First-principles data

| Compound | Space group | Theory | Result |
|---|---|---|---|
| Sc5BN6 | P2/m | MACE-MPA-0 (machine-learned potential) | lowest optical phonon at the zone centre (negative if imaginary) -666.3 cm⁻¹ |
| Ag$_2$LaGeSi | I4mm | HSE06 hybrid DFT | volume 20.3 Å³/atom |